Calculated properties

Formula	Symmetry	Theory	Result	measured
Pt2InSn	Pmmn	DFT-r2SCAN	density 12.76 g/cm³; energy above competing phases 0 meV/atom; cohesive energy 4.88 eV/atom; states at Fermi level 0.34 per eV per atom	-
SrCa2N2	P-3m1	DFT-r2SCAN	density 3.52 g/cm³; energy above competing phases 37 meV/atom; cohesive energy 3.93 eV/atom	-
LuAlI4	P2/c	DFT-r2SCAN	density 4.61 g/cm³; energy above competing phases 220 meV/atom; cohesive energy 3.15 eV/atom	-
IrTeI	Pmmn	r²SCAN+rVV10	density 8.66 g/cm³; energy above competing phases 35 meV/atom; cohesive energy 4.07 eV/atom; states at Fermi level 0.13 per eV per atom	-
KAgPtCl6	R3	r²SCAN+rVV10	density 4.04 g/cm³; energy above competing phases 82 meV/atom; cohesive energy 3.05 eV/atom	-
LaBO3	Pnma	DFT-r2SCAN	density 5.30 g/cm³; cohesive energy 7.07 eV/atom	LaBO3 (high-temperature monoclinic, P21/m): density = 5.12 g/cm³ (X-ray density)
Zr2Pt2In	P4/mbm	DFT-r2SCAN	density 11.70 g/cm³; energy above competing phases 14 meV/atom; cohesive energy 6.08 eV/atom; states at Fermi level 0.44 per eV per atom	-
Ba2Pd2In	Fdd2	DFT-r2SCAN	density 6.96 g/cm³; energy above competing phases 10 meV/atom; cohesive energy 3.58 eV/atom; states at Fermi level 0.69 per eV per atom	-
SrThN2	R-3m	DFT-r2SCAN	density 7.89 g/cm³; energy above competing phases -177 meV/atom; cohesive energy 5.86 eV/atom	-
PdPb2	I4/mcm	r²SCAN+rVV10	density 12.45 g/cm³; energy above competing phases -11 meV/atom; cohesive energy 3.78 eV/atom; states at Fermi level 0.49 per eV per atom	-
Rh6TlSb4	P-6m2	DFT-r2SCAN	density 10.82 g/cm³; energy above competing phases 51 meV/atom; cohesive energy 4.44 eV/atom; states at Fermi level 0.45 per eV per atom	-
Li2ZnIn2O5	Cm	DFT-r2SCAN	density 6.11 g/cm³	-